Computed values

Within DFT (PBE), NbTaSiGe [Pmmm] is found to have a cell volume per atom of 16.5 A^3/atom.
Zr2Co2BiSb [R3m] was studied in DFT (PBE), where its cell volume per atom equals 19.5 A^3/atom.
Ta4MoC5 [R-3m] was studied in DFT (PBEsol), where its cell volume per atom equals 10.8 A^3/atom.
tetragonal Sn<sub>3</sub>C<sub>2</sub>Ge [I-4m2, no. 119] was studied in DFT (PBE), where its cell volume per atom equals 20.2 A^3/atom.
trigonal Pb<sub>2</sub>ZnS<sub>3</sub> [P3m1, no. 156] was studied in DFT (PBE), where its cell volume per atom equals 29.5 A^3/atom.
Within DFT-LDA, trigonal ScAlBN<sub>3</sub> [P3m1, no. 156] is found to have a cell volume per atom of 9.9 A^3/atom.
Within Stillinger-Weber (force field), Zn5S3SeTe [R3m] is found to have a cell volume per atom of 22.4 A^3/atom.
Within GFN1-xTB (tight binding), trigonal WMo<sub>3</sub>S<sub>4</sub>Se<sub>4</sub> [P3m1, no. 156] (ε<sub>biax</sub> = +1% in the (0001) plane) (remark: doubtful: it relaxed to a cell whose proportions differ from the given one's by over 8%) is found to have a cell volume per atom of 18.9 A^3/atom.
Within DFT (PBEsol), orthorhombic GaAlNSb [Pmm2, no. 25] is found to have a cell volume per atom of 18.3 A^3/atom.
hexagonal Mg<sub>2</sub>MoB<sub>6</sub> [P6/mmm, no. 191] was studied in DFT (PBE), where its cell volume per atom equals 9.3 A^3/atom.
trigonal GaB<sub>2</sub>N<sub>2</sub>P [P3m1, no. 156] was studied in DFT (PBE), where its cell volume per atom equals 10.0 A^3/atom.
tetragonal Mg<sub>2</sub>Co<sub>3</sub>Cu<sub>3</sub>C<sub>2</sub> [P-4m2, no. 115] was studied in r2SCAN meta-GGA, where its cell volume per atom equals 11.2 A^3/atom.